PBEsol+D3(BJ) predicts that KNaSb2O4 [C2] (remark: doubtful: it includes the strain energy of another functional's geometry) has a mixing energy relative to KSbO2 and NaSbO2 in the C2/c structure of 28.05 meV per atom.